Simulation summary

Within DD-PBE0, La4N2S3 (C2/c) (-3% uniaxial strain along [010]) is found to have a theoretical smallest direct gap of 2.847 eV.
cubic Cu3PS4 (copper thiophosphate) (P-43m, no. 215) (lattice parameters set to Cu3PSe4 values) was studied in HSE06 (remark: doubtful), where its theoretical smallest direct gap equals 1.623 eV.